Relaxed structures from a DFT study of interstitial H near the interface of Si3N4 on Si(111)

They can include metastable forms and reference structures, such as a clean host or a free molecule. Learned potentials proposed many of the starting structures, and made any amorphous part.

A periodic cell (H26N83Si172, charge -1), relaxed in r2SCAN:
281
Lattice="11.5491 0 0 0 13.3358 0 -0.9832 0.6514 26.3475" pbc="T T T"
Si 11.144 6.698 0.437
Si 1.592 3.336 0.48
Si 7.44 6.492 0.462
Si 3.67 6.96 0.534
Si 11.2 0.297 0.744
Si 5.252 3.627 0.691
Si 1.689 5.669 0.676
Si 1.788 10.183 0.66
Si 5.698 10.213 0.726
Si 3.488 0.18 0.767
Si 9.328 10.225 0.935
Si 9.352 3.393 0.988
Si 7.481 0.205 1.157
Si 11.329 8.992 1.289
Si 7.479 8.846 1.392
Si 5.452 5.773 1.543
Si 3.691 9.111 1.469
Si 1.568 12.394 1.497
Si 3.481 2.378 1.563
Si 7.256 2.503 1.603
Si 9.353 5.67 1.592
Si 5.466 12.411 1.552
Si 11.315 2.396 1.728
Si 9.414 12.412 1.806
Si 1.679 5.689 3.611
Si 11.35 9.008 3.741
Si 3.625 9.047 3.83
Si 7.455 8.981 3.798
Si 3.561 2.414 3.915
Si 7.391 2.432 3.944
Si 5.503 5.74 3.907
Si 9.379 5.706 3.938
Si 1.632 12.401 3.87
Si 5.483 12.416 3.894
Si 11.309 2.406 4.039
Si 9.428 12.397 4.088
Si 1.7 7.863 4.562
Si 9.408 7.947 4.618
Si 3.571 11.269 4.615
Si 7.422 11.252 4.603
Si 1.675 1.268 4.739
Si 5.484 1.3 4.708
Si 3.532 4.645 4.654
Si 7.427 4.637 4.717
Si 11.363 4.655 4.675
Si 5.526 7.955 4.675
Si 11.335 11.21 4.69
Si 9.337 1.316 4.751
Si 1.701 7.924 6.942
Si -0.263 4.603 7.029
Si 3.607 4.594 7.03
Si 9.388 7.94 6.984
Si 5.519 7.954 7.03
Si -0.227 11.276 7.029
Si 3.594 11.28 6.96
Si 7.416 11.278 6.978
Si 1.684 1.279 7.087
Si 5.519 1.295 7.06
Si 9.34 1.288 7.101
Si 7.45 4.617 7.062
Si 1.694 10.15 7.733
Si 9.358 10.175 7.711
Si -0.226 6.825 7.763
Si 3.607 6.807 7.806
Si 7.442 6.844 7.794
Si 5.5 10.185 7.799
Si -0.258 13.519 7.841
Si 3.615 13.476 7.8
Si 1.66 3.518 7.853
Si 5.541 3.514 7.878
Si 9.36 3.499 7.884
Si 7.409 13.49 7.869
Si 9.357 10.178 10.033
Si -0.226 6.816 10.108
Si 7.424 6.829 10.143
Si 1.696 10.187 10.05
Si 3.638 13.466 10.134
Si 1.652 3.517 10.227
Si 3.635 6.783 10.173
Si 5.502 10.188 10.163
Si -0.25 13.553 10.213
Si 5.581 3.507 10.259
Si 9.346 3.474 10.255
Si 7.405 13.484 10.264
Si -0.246 9.076 10.715
Si 3.617 2.361 10.837
Si 3.564 9.023 10.838
Si 7.452 9.065 10.839
Si 9.362 5.737 10.878
Si 1.699 12.4 10.882
Si 9.377 12.365 10.883
Si 1.689 5.753 11.013
Si -0.274 2.443 11.123
Si 5.558 5.722 11.115
Si 5.478 12.36 11.116
Si 7.451 2.344 11.183
Si -0.27 9.081 13.001
Si 3.61 2.352 13.132
Si 3.485 9.044 13.149
Si 9.363 5.806 13.197
Si 7.406 9.081 13.156
Si 9.388 12.344 13.205
Si 1.679 12.455 13.216
Si 1.782 5.803 13.402
Si -0.291 2.571 13.556
Si 5.606 5.732 13.561
Si 5.409 12.317 13.556
Si 7.476 2.305 13.653
Si 9.372 8.049 13.876
Si -0.192 11.253 13.884
Si 1.669 1.366 14.034
Si 5.443 8.087 13.999
Si 7.458 11.245 14.026
Si 3.65 4.481 14.093
Si 1.536 8.06 14.073
Si -0.246 5.035 14.21
Si 3.394 11.122 14.17
Si 9.542 1.066 14.295
Si 5.32 1.212 14.338
Si 7.648 4.656 14.353
H 7.647 11.037 15.495
N 9.687 8.224 15.594
N 5.395 8.695 15.621
N 0.154 11.22 15.625
N 1.953 1.457 15.744
N 3.534 3.882 15.698
H 7.101 2.147 15.796
N -0.535 5.87 15.829
N 1.044 8.429 15.797
N 3.005 10.453 15.811
N 9.858 13.588 15.855
N 8.111 4.802 16.05
H 9.373 9.114 15.972
N 4.779 1.231 16.069
H 6.148 8.354 16.216
Si 3.343 2.243 16.315
Si -0.417 7.615 16.315
Si 1.335 10.105 16.319
H 1.535 0.779 16.387
Si 4.308 9.57 16.621
H -0.275 3.165 16.677
Si 9.738 5.001 16.657
Si -0.578 12.396 16.655
N 7.16 2.245 16.81
N 10.305 3.384 16.877
Si 8.773 13.363 17.192
Si 7.115 3.936 17.271
Si 4.03 4.394 17.288
N 7.052 13.009 17.253
Si 5.947 1.148 17.372
N 5.64 4.615 17.508
H 3.226 7.629 17.505
H 8.201 7.842 17.536
H 3.525 12.426 17.557
H 1.99 5.399 17.692
N 5.228 10.57 17.662
N 9.676 11.905 17.657
N 0.656 13.056 17.725
N 3.664 8.503 17.784
N 3.261 2.87 17.893
N 10.85 8.154 18.044
N 1.004 10.399 18.017
Si 6.622 11.5 18.021
N 2.929 5.516 18.057
H 0.308 0.548 18.204
N 9.6 5.8 18.178
Si 9.666 2.707 18.305
N 9.394 1.034 18.436
Si 9.291 7.425 18.41
N 7.858 10.354 18.52
N 3.23 12.16 18.491
N 8.189 3.603 18.647
Si 1.566 11.936 18.7
H 10.109 5.372 18.945
N 5.135 1.428 19.009
Si 0.097 9.337 19.035
Si 9.251 11.209 19.13
H 0.171 3.49 19.208
Si 4.463 11.157 19.164
Si 4.443 8.372 19.293
N 6.137 8.107 19.36
H 7.335 1.056 19.531
Si 3.76 2.546 19.456
N -0.584 2.869 19.469
N 5.897 12.066 19.464
Si 7.349 9.25 19.672
Si 3.083 5.562 19.771
Si 8.692 0.655 19.942
H 1.654 1.67 19.895
N 8.487 7.778 19.997
N 10.355 10.156 19.994
N 3.713 7.117 20.137
Si 7.81 4.178 20.178
N 4.139 9.814 20.249
Si 5.587 13.577 20.16
N 4.076 4.144 20.275
N 6.621 5.41 20.283
N 1.19 8.995 20.349
N 8.599 12.318 20.309
N 1.516 11.964 20.428
N 2.431 1.97 20.478
Si 6.835 7.01 20.468
N 1.537 6.093 20.579
Si 2.21 7.682 20.827
H 9.084 7.891 20.826
N 9.311 4.521 20.935
Si 10.371 3.128 21.042
N 9.161 1.795 21.161
N 6.786 3.234 21.223
Si 5.518 4.407 21.222
N 7.198 9.932 21.207
N 4.378 12.939 21.25
Si 1.373 10.488 21.365
N 6.564 0.651 21.558
Si 2.772 12.514 21.606
Si 7.75 11.537 21.713
N 0.403 3.858 21.838
Si 10.231 10.102 21.774
Si 7.6 1.952 21.972
Si 0.758 5.525 21.984
Si 3.782 9.654 22.021
N 6.527 7.352 22.136
Si 2.021 1.97 22.193
N 2.753 10.94 22.326
N 2.752 8.271 22.351
Si 9.44 5.037 22.527
Si 6.602 8.971 22.542
N 0.158 10.474 22.505
N -0.782 6.145 22.577
N 9.127 11.148 22.594
Si 5.489 13.13 22.563
N 9.643 8.679 22.725
N 2.424 13.684 22.74
N 5.204 4.981 22.857
N 6.544 11.895 23.006
N 5.086 9.561 23.062
N 0.528 1.806 23.177
N 3.271 2.705 23.251
N 8.065 5.518 23.308
N 1.857 5.879 23.283
N 9.911 3.554 23.356
Si 6.457 6.105 23.384
Si 0.042 3.407 23.488
Si 10.533 7.472 23.645
N 7.771 1.903 23.67
Si 2.052 7.55 23.764
Si 8.926 9.889 23.776
Si 3.279 1.08 24.008
Si 4.327 3.896 23.973
N 4.944 13.907 23.992
H 1.688 5.328 24.124
N 0.478 8.236 24.069
N 7.302 9.523 24.07
Si 5.964 10.655 24.073
Si 0.219 9.957 24.16
Si 6.311 1.544 24.56
Si 9.085 2.654 24.587
Si 0.556 1.628 24.892
N 5.529 2.992 24.852
H 3.957 8.156 24.92
N 10.192 10.144 24.888
Si 8.357 5.727 24.991
H 2.038 11.216 24.982
N 0.614 3.418 25.134
N 6.723 6.443 25.148
N 9.645 6.933 25.1
N 3.057 7.741 25.145
H 6.192 3.673 25.218
H 4.948 12.249 25.217
H 3.533 5.708 25.289
N 1.138 10.85 25.267
H 10.135 11.061 25.313
N 2.151 0.952 25.371
N 10.31 1.436 25.355
N 3.847 4.747 25.379
N 5.078 11.25 25.383
H 0.75 6.233 25.496
N 8.556 4.05 25.58
H 7.644 13.361 25.595
H 8.162 11.266 25.844
N 7.04 0.792 25.864

A periodic cell (H26N83Si172, charge +1), relaxed in r2SCAN:
281
Lattice="11.5491 0 0 0 13.3358 0 -0.9832 0.6514 26.3475" pbc="T T T"
Si 7.426 6.51 0.448
Si 1.604 3.38 0.508
Si 11.141 6.681 0.463
Si 3.617 6.922 0.566
Si 5.284 3.61 0.7
Si 1.787 10.163 0.665
Si 5.688 10.197 0.712
Si 11.19 0.311 0.755
Si 3.488 0.16 0.868
Si 9.318 10.23 0.918
Si 9.333 3.397 1.007
Si 7.49 0.193 1.139
Si 1.642 5.688 1.177
Si 11.312 8.992 1.267
Si 7.474 8.848 1.39
Si 5.444 5.767 1.534
Si 3.688 9.091 1.467
Si 1.538 12.378 1.514
Si 3.486 2.392 1.552
Si 7.256 2.479 1.616
Si 9.319 5.674 1.596
Si 5.484 12.389 1.564
Si 11.311 2.413 1.726
Si 9.413 12.405 1.813
Si 1.671 5.685 3.664
Si 11.323 9.007 3.721
Si 3.636 9.048 3.825
Si 7.449 8.976 3.795
Si 3.561 2.371 3.908
Si 5.513 5.744 3.893
Si 9.352 5.713 3.933
Si 1.623 12.386 3.886
Si 5.49 12.402 3.906
Si 7.385 2.418 3.952
Si 11.303 2.381 4.034
Si 9.421 12.387 4.092
Si 1.69 7.898 4.537
Si 3.566 4.61 4.624
Si 9.397 7.946 4.627
Si 7.423 11.237 4.613
Si 3.571 11.265 4.618
Si 1.668 1.253 4.748
Si 5.488 1.281 4.718
Si 7.419 4.625 4.718
Si 11.317 4.629 4.655
Si 5.525 7.95 4.682
Si 11.323 11.198 4.695
Si 9.328 1.302 4.755
Si 1.695 7.903 6.932
Si -0.254 4.606 7.021
Si 3.589 4.591 7.015
Si 9.38 7.937 6.99
Si 5.517 7.95 7.033
Si -0.234 11.264 7.032
Si 3.592 11.271 6.962
Si 7.413 11.271 6.986
Si 1.68 1.267 7.094
Si 5.513 1.283 7.066
Si 9.338 1.28 7.103
Si 7.444 4.614 7.06
Si 1.691 10.136 7.72
Si 9.353 10.168 7.719
Si 1.655 3.507 7.849
Si -0.234 6.822 7.761
Si 3.605 6.801 7.798
Si 7.437 6.838 7.796
Si 5.498 10.179 7.805
Si -0.262 13.507 7.843
Si 3.611 13.465 7.804
Si 5.532 3.508 7.862
Si 9.36 3.496 7.868
Si 7.406 13.483 7.872
Si 1.693 10.171 10.042
Si 9.354 10.172 10.04
Si -0.228 6.81 10.108
Si 7.42 6.824 10.144
Si 3.634 13.457 10.137
Si 1.649 3.513 10.225
Si 5.571 3.505 10.249
Si 9.349 3.473 10.244
Si 3.63 6.776 10.168
Si 5.499 10.182 10.168
Si -0.253 13.543 10.214
Si 7.402 13.478 10.265
Si -0.249 9.069 10.715
Si 3.613 2.354 10.83
Si 3.562 9.015 10.835
Si 7.448 9.059 10.842
Si 9.359 5.733 10.872
Si 1.695 12.387 10.875
Si 9.374 12.359 10.884
Si 1.687 5.748 11.009
Si -0.276 2.436 11.116
Si 5.552 5.717 11.108
Si 5.476 12.355 11.118
Si 7.448 2.344 11.166
Si -0.27 9.074 13.001
Si 3.609 2.347 13.125
Si 3.484 9.041 13.148
Si 9.361 5.803 13.19
Si 7.404 9.078 13.16
Si 9.386 12.338 13.206
Si 1.677 12.446 13.21
Si 1.784 5.801 13.397
Si -0.291 2.568 13.548
Si 7.474 2.305 13.644
Si 5.598 5.73 13.553
Si 5.408 12.314 13.558
Si 9.37 8.044 13.875
Si -0.193 11.247 13.882
Si 1.668 1.36 14.022
Si 5.44 8.084 13.998
Si 7.457 11.242 14.027
Si 3.647 4.475 14.085
Si 1.537 8.057 14.072
Si -0.244 5.032 14.196
Si 3.395 11.119 14.17
Si 9.542 1.063 14.286
Si 5.319 1.21 14.333
Si 7.639 4.657 14.338
H 7.644 11.036 15.497
N 9.686 8.222 15.594
N 5.391 8.686 15.624
N 0.157 11.217 15.623
N 1.951 1.449 15.734
N 3.533 3.873 15.69
H 7.112 2.145 15.788
N -0.535 5.871 15.813
N 1.047 8.426 15.797
N 3.009 10.452 15.813
N 9.86 13.585 15.849
N 8.092 4.816 16.038
H 9.376 9.116 15.966
N 4.778 1.23 16.068
H 6.144 8.34 16.216
Si 3.337 2.237 16.31
Si -0.415 7.613 16.308
Si 1.339 10.103 16.318
H 1.539 0.765 16.373
H -0.301 3.164 16.632
Si 9.724 5.01 16.626
Si 4.311 9.568 16.621
Si -0.572 12.397 16.649
N 7.164 2.249 16.802
N 10.279 3.386 16.832
Si 8.777 13.36 17.186
Si 7.108 3.941 17.259
Si 4.028 4.39 17.274
N 7.054 13.013 17.263
Si 5.951 1.151 17.363
N 5.632 4.609 17.519
H 3.229 7.632 17.506
H 8.19 7.845 17.534
H 3.53 12.437 17.574
H 1.996 5.431 17.666
N 5.233 10.568 17.668
N 9.683 11.906 17.656
N 0.661 13.053 17.723
N 3.666 8.506 17.792
N 3.249 2.868 17.893
N 2.936 5.525 18.036
N 10.852 8.153 18.047
N 1.008 10.398 18.022
Si 6.625 11.502 18.027
H 0.329 0.56 18.188
N 9.598 5.801 18.157
Si 9.652 2.715 18.264
N 9.403 1.041 18.422
Si 9.288 7.426 18.395
N 7.864 10.36 18.526
N 3.233 12.161 18.506
N 8.182 3.608 18.637
Si 1.566 11.937 18.699
H 10.195 5.405 18.875
N 5.14 1.435 19.012
Si 0.101 9.336 19.035
H 0.166 3.529 19.128
Si 9.261 11.212 19.128
Si 4.466 11.15 19.162
Si 4.448 8.372 19.296
Si 3.763 2.545 19.447
N -0.578 2.902 19.409
N 6.141 8.116 19.366
H 7.354 1.077 19.538
N 5.897 12.063 19.478
Si 3.085 5.57 19.742
Si 7.359 9.255 19.674
Si 8.715 0.665 19.931
H 1.613 1.793 19.898
N 8.49 7.776 19.993
N 10.361 10.158 20.005
N 3.721 7.115 20.149
Si 7.803 4.183 20.164
Si 5.6 13.584 20.156
N 4.064 4.148 20.276
N 6.617 5.416 20.285
N 4.141 9.811 20.26
N 8.613 12.328 20.304
N 1.196 8.997 20.356
N 1.518 11.967 20.437
N 2.425 1.963 20.49
N 1.532 6.101 20.536
Si 6.842 7.016 20.464
Si 2.215 7.684 20.828
H 9.1 7.878 20.811
N 9.297 4.516 20.942
Si 10.388 3.156 20.976
N 9.194 1.815 21.151
N 6.782 3.237 21.221
Si 5.514 4.41 21.208
N 7.22 9.937 21.214
N 4.383 12.979 21.265
Si 1.379 10.488 21.366
N 6.597 0.648 21.557
Si 2.782 12.511 21.596
Si 7.762 11.551 21.703
N 0.364 3.894 21.795
Si 10.23 10.111 21.78
Si 0.678 5.572 21.905
Si 7.626 1.964 21.954
Si 3.788 9.648 22.028
N 6.537 7.359 22.137
Si 2.014 1.966 22.192
N 2.763 10.94 22.332
N 2.745 8.256 22.376
Si 9.433 5.048 22.526
N -0.826 6.209 22.52
Si 6.622 8.979 22.546
N 0.168 10.447 22.516
N 9.14 11.18 22.598
Si 5.52 13.13 22.552
N 9.629 8.709 22.765
N 2.415 13.678 22.759
N 5.185 4.989 22.858
N 6.551 11.891 23.009
H 2.617 5.49 23.108
N 5.095 9.551 23.067
N 0.547 1.892 23.191
N 3.286 2.71 23.274
N 8.054 5.512 23.316
N 1.693 5.88 23.296
N 9.965 3.655 23.447
Si 6.457 6.121 23.379
Si 0.105 3.529 23.494
Si 10.499 7.484 23.65
N 7.813 1.93 23.655
Si 1.988 7.55 23.774
Si 8.927 9.94 23.794
Si 3.357 1.097 23.934
Si 4.389 3.878 24
N 4.987 13.922 23.984
N 0.442 8.22 24.139
N 7.309 9.54 24.084
Si 5.959 10.655 24.071
Si 0.216 9.961 24.172
Si 6.369 1.548 24.549
Si 9.096 2.704 24.588
Si 0.462 1.704 24.888
N 5.588 2.992 24.868
N 10.204 10.209 24.902
Si 8.348 5.718 24.998
H 3.929 7.962 24.968
N 6.725 6.462 25.144
N 9.687 6.879 25.123
H 2.187 10.843 25.064
N 0.667 3.435 25.175
H 6.263 3.671 25.221
N 2.976 7.673 25.171
H 4.981 12.265 25.238
H 1.873 13.155 25.154
H 3.363 5.585 25.322
N 1.19 10.851 25.262
H 10.154 11.138 25.304
N 2.104 0.808 25.357
N 10.294 1.463 25.359
N 3.87 4.71 25.389
N 5.053 11.256 25.371
N 8.514 4.051 25.604
H 7.676 13.342 25.591
H 8.145 11.281 25.831
N 7.067 0.772 25.851

A periodic cell (H26N83Si172, charge -1), relaxed in r2SCAN:
281
Lattice="11.5491 0 0 0 13.3358 0 -0.9832 0.6514 26.3475" pbc="T T T"
Si 7.408 6.557 0.446
Si 1.593 3.29 0.452
Si 11.149 6.707 0.464
Si 3.589 6.961 0.575
Si 1.794 10.271 0.625
Si 11.074 0.372 0.74
Si 5.258 3.651 0.711
Si 5.706 10.232 0.723
Si 3.689 0.138 0.833
Si 9.331 10.262 0.924
Si 9.311 3.452 1.012
Si 1.639 5.642 1.135
Si 7.472 0.216 1.157
Si 11.343 9.037 1.247
Si 1.552 12.551 1.298
Si 7.486 8.878 1.384
Si 3.502 2.368 1.525
Si 5.432 5.81 1.533
Si 3.673 9.153 1.452
Si 7.244 2.512 1.628
Si 9.307 5.722 1.593
Si 11.28 2.448 1.721
Si 5.543 12.37 1.705
Si 9.384 12.438 1.829
Si 1.678 5.684 3.635
Si 11.34 9.031 3.706
Si 1.649 12.41 3.74
Si 7.463 8.986 3.797
Si 3.646 9.074 3.812
Si 3.57 2.372 3.881
Si 9.36 5.729 3.93
Si 5.517 5.758 3.891
Si 7.393 2.426 3.959
Si 11.308 2.384 4.024
Si 5.537 12.383 4.003
Si 9.434 12.394 4.102
Si 1.704 7.903 4.514
Si 3.572 4.607 4.61
Si 11.325 4.633 4.643
Si 9.416 7.961 4.622
Si 3.56 11.29 4.611
Si 1.679 1.239 4.712
Si 5.494 1.29 4.728
Si 7.426 4.637 4.716
Si 5.53 7.965 4.675
Si 7.462 11.229 4.671
Si 11.372 11.235 4.655
Si 9.338 1.31 4.759
Si 1.705 7.906 6.915
Si -0.245 4.61 7.01
Si 3.597 4.595 7.003
Si 9.394 7.944 6.986
Si 5.526 7.957 7.029
Si -0.212 11.273 7.002
Si 3.593 11.274 6.954
Si 7.44 11.261 7.024
Si 1.69 1.268 7.064
Si 5.521 1.291 7.071
Si 9.348 1.282 7.104
Si 7.452 4.621 7.058
Si 1.699 10.138 7.717
Si 9.386 10.17 7.73
Si 1.664 3.504 7.836
Si -0.222 6.824 7.757
Si 3.612 6.802 7.791
Si 7.448 6.845 7.795
Si 5.501 10.184 7.807
Si -0.247 13.51 7.835
Si 3.615 13.468 7.801
Si 5.539 3.514 7.864
Si 9.369 3.5 7.865
Si 7.416 13.487 7.878
Si 1.701 10.167 10.039
Si 9.375 10.167 10.047
Si -0.218 6.807 10.106
Si 7.429 6.823 10.144
Si 3.642 13.457 10.133
Si 1.658 3.509 10.216
Si 5.579 3.504 10.249
Si 9.358 3.473 10.242
Si 3.638 6.773 10.164
Si 5.506 10.179 10.168
Si -0.242 13.541 10.207
Si 7.412 13.477 10.269
Si -0.234 9.063 10.725
Si 3.62 2.353 10.836
Si 3.569 9.011 10.835
Si 7.459 9.059 10.841
Si 9.368 5.732 10.876
Si 1.705 12.383 10.875
Si 9.386 12.357 10.886
Si 1.696 5.742 11.011
Si -0.266 2.433 11.114
Si 5.559 5.714 11.111
Si 5.483 12.353 11.12
Si 7.457 2.343 11.17
Si -0.26 9.065 13.008
Si 3.612 2.342 13.132
Si 3.489 9.028 13.147
Si 9.366 5.797 13.196
Si 7.41 9.069 13.159
Si 9.396 12.332 13.207
Si 1.687 12.437 13.21
Si 1.787 5.79 13.403
Si -0.284 2.561 13.549
Si 7.481 2.298 13.647
Si 5.604 5.714 13.558
Si 5.414 12.308 13.56
Si 9.378 8.039 13.88
Si -0.183 11.239 13.885
Si 1.673 1.349 14.029
Si 5.446 8.067 13.994
Si 7.464 11.234 14.025
Si 3.648 4.463 14.106
Si 1.543 8.046 14.08
Si -0.243 5.025 14.208
Si 3.402 11.105 14.171
Si 9.551 1.056 14.289
Si 5.321 1.204 14.339
Si 7.649 4.647 14.351
H 7.652 11.022 15.493
N 9.694 8.216 15.597
N 5.389 8.65 15.623
N 0.171 11.21 15.623
N 1.954 1.433 15.739
N 3.525 3.863 15.71
H 7.117 2.132 15.792
N -0.535 5.86 15.825
N 1.051 8.414 15.803
N 3.015 10.431 15.809
N 9.874 13.579 15.846
N 8.103 4.799 16.048
H 9.374 9.102 15.979
N 4.779 1.224 16.068
H 6.128 8.288 16.222
Si 3.336 2.224 16.328
Si -0.411 7.603 16.319
Si 1.345 10.091 16.324
H 1.53 0.759 16.383
Si 4.313 9.541 16.62
Si -0.562 12.388 16.65
H -0.283 3.159 16.668
Si 9.734 4.993 16.651
N 7.167 2.235 16.805
N 10.293 3.373 16.857
N 7.065 12.995 17.235
Si 8.789 13.354 17.186
Si 7.111 3.924 17.27
Si 4.021 4.372 17.303
Si 5.953 1.138 17.367
N 5.631 4.592 17.514
H 3.221 7.612 17.514
H 8.215 7.826 17.539
H 3.531 12.395 17.547
N 5.24 10.543 17.649
N 9.688 11.889 17.639
H 1.984 5.392 17.687
N 0.667 13.044 17.727
N 3.666 8.484 17.791
N 3.238 2.848 17.911
N 10.861 8.138 18.049
N 1.014 10.387 18.022
Si 6.637 11.477 17.999
N 2.922 5.505 18.057
H 0.315 0.535 18.206
N 9.608 5.785 18.177
Si 9.666 2.705 18.297
N 9.428 1.026 18.423
Si 9.3 7.408 18.417
N 7.874 10.332 18.506
N 3.241 12.135 18.485
N 8.184 3.599 18.644
Si 1.577 11.928 18.707
H 10.104 5.342 18.943
N 5.129 1.418 18.998
Si 0.114 9.32 19.041
Si 9.269 11.191 19.112
H 0.171 3.515 19.184
Si 4.476 11.132 19.153
Si 4.444 8.353 19.301
H 7.363 1.059 19.439
N 6.14 8.095 19.354
N 5.91 12.042 19.438
Si 3.728 2.518 19.482
N -0.588 2.902 19.453
Si 7.358 9.237 19.665
Si 3.065 5.549 19.771
Si 8.696 0.654 19.924
H 1.611 1.707 19.96
N 8.489 7.759 20
N 10.369 10.14 19.992
Si 5.61 13.559 20.115
Si 7.788 4.164 20.178
N 3.711 7.099 20.151
N 4.051 4.132 20.282
N 6.604 5.403 20.3
N 4.152 9.798 20.254
N 8.625 12.308 20.274
N 1.21 8.984 20.355
N 1.535 11.966 20.438
N 2.414 1.939 20.542
Si 6.829 7.004 20.472
N 1.532 6.073 20.587
H 9.087 7.87 20.827
Si 2.211 7.663 20.853
Si 10.382 3.141 21.034
N 9.275 4.506 20.957
N 9.164 1.807 21.141
N 6.74 3.204 21.191
Si 5.494 4.394 21.225
N 7.224 9.927 21.198
N 4.409 12.948 21.23
Si 1.394 10.486 21.365
N 6.676 0.581 21.466
Si 2.806 12.518 21.619
Si 7.779 11.543 21.683
Si 10.242 10.096 21.771
Si 7.6 1.952 21.939
N 0.337 3.875 21.859
Si 0.676 5.537 21.974
Si 3.795 9.643 22.033
N 6.502 7.368 22.131
Si 1.984 1.904 22.284
N 2.774 10.934 22.324
N 2.754 8.255 22.385
Si 9.421 5.045 22.543
N -0.834 6.202 22.536
Si 6.619 8.987 22.545
N 0.178 10.431 22.505
Si 5.587 13.116 22.485
N 9.155 11.172 22.576
N 9.627 8.703 22.747
N 2.467 13.652 22.807
N 5.173 4.973 22.872
N 6.582 11.869 22.978
N 5.101 9.569 23.072
N 0.443 1.781 23.158
H 2.622 5.491 23.155
N 3.263 2.687 23.307
N 8.04 5.557 23.313
N 1.704 5.895 23.334
N 9.906 3.637 23.444
Si 6.427 6.129 23.381
Si 0.044 3.386 23.542
N 7.732 1.994 23.629
Si 10.492 7.482 23.65
N 5.109 0.649 23.817
Si 1.991 7.556 23.79
Si 8.932 9.938 23.78
Si 3.474 1.047 23.976
Si 4.342 3.861 24.026
N 0.435 8.214 24.13
N 7.316 9.546 24.078
Si 5.975 10.677 24.076
Si 0.222 9.952 24.168
Si 6.346 1.57 24.541
Si 8.973 2.767 24.603
Si 0.167 1.378 24.917
N 5.521 2.981 24.928
N 10.202 10.202 24.89
H 2.091 11.168 24.949
Si 8.311 5.781 24.999
H 3.902 8.072 24.99
N 6.691 6.523 25.133
N 9.663 6.922 25.128
N 0.554 3.297 25.181
N 2.977 7.699 25.185
N 1.192 10.809 25.247
H 4.834 12.253 25.2
H 1.927 13.56 25.218
H 6.173 3.664 25.311
H 3.406 5.655 25.316
H 10.167 11.142 25.27
N 9.952 1.528 25.375
N 3.857 4.752 25.397
N 5.087 11.281 25.385
N 2.897 13.86 25.473
N 8.431 4.133 25.606
H 7.673 13.408 25.614
H 8.159 11.308 25.837
N 6.982 0.769 25.856
